{"compound": "orthorhombic Sc₅SbBi₄", "space_group": "Immm, no. 71", "method": "PET-OMAD-S (machine-learned potential)", "formation energy from the elements [eV atom⁻¹]": -0.79}
{"compound": "BaMgZnSe3", "space_group": "Cmcm", "method": "r2SCAN meta-GGA", "formation energy from the elements [eV atom⁻¹]": -1.54}
{"compound": "cubic Kr", "space_group": "Pm3̄n, no. 223", "system": "at a pressure of 3 GPa", "method": "r²SCAN+D3(BJ)", "volume per atom [Å3/atom]": 34.9}
{"compound": "rhombohedral Zr₂Hf₃Ir", "space_group": "R3̄m, no. 166", "method": "DFT (PBEsol)", "average DOS within approximately ±0.2 eV of the Fermi level [states/eV per atom]": 0.960, "Hill-averaged shear modulus G_H [GPa]": 60.07, "Hill Young's modulus E_H [GPa]": 156.8, "elastic tensor component C11 [GPa]": 198.5, "elastic tensor component C12 [GPa]": 74.86, "elastic tensor component C13 [GPa]": 107.5}